[r²SCAN ΔSCF on r²SCAN+rVV10 geometries] non-crystalline InGaZnO4 carrying 6.9 OH per nm² of surface, surface Ga atom (bonded to 5 O; 4.4 Å below the adsorbate-free surface's top heavy atom) beside intact adsorbed TiCl4, coverage 0.86 × 10¹⁴ cm⁻² (remark: its lab check passed, but had no case like this; one small patch, and a learned potential made the glass; the surface is metastable, as it has a lower form; its calibration, in a metal, may not carry over; a bond of the surface opens): core-level Ga 2p3/2 binding energy (from the vacuum level of the adsorbate-free surface, calibrated to one measured line) = 1122.11 eV
[HSE06 ΔSCF on r²SCAN+rVV10 geometries] GaN(10-10) (clean surface) (remark: its lab check passed, but had no case like this; its calibration, in a metal, may not carry over): core-level Ga 2p3/2 binding energy (interior line, about 5 Å deep, from the vacuum level, calibrated to one measured line) = 1121.52 eV